Computed values

compound	space group	system	method	remark	result
Er3NiAl3Ge2	P-62m	-	r2SCAN	-	dω_max/dP 5.0 cm-1/GPa; Grüneisen parameter of the highest-frequency mode 1.41; lowest mode Grüneisen parameter γi, excluding modes below 50 cm-1 1.3; B 98 GPa
Ag3IrF8	C2, no. 5	-	r2SCAN	has imaginary modes; may be too low, without LO-TO splitting	highest phonon frequency ω_max 588 cm^-1
HfZrO4	P21, no. 4	at 300 K	r2SCAN	-	median mean free path of heat-carrying phonons 47 nm; κ-weighted median phonon speed 3.2 km s⁻¹; median lifetime of the phonons responsible for heat conduction 12 ps
CaTi(BO3)2	R-3	holes	r2SCAN with spin–orbit coupling	-	300 K Seebeck coefficient when doped to 1e+18 carriers per cubic centimeter 696 μV/K; 300 K Seebeck coefficient when doped to 1e+19 carriers per cubic centimeter 498 μV/K; 300 K Seebeck coefficient when doped to 1e+20 carriers per cubic centimeter 304 μV/K; 300 K Seebeck coefficient when doped to 1e+21 carriers per cubic centimeter 138 μV/K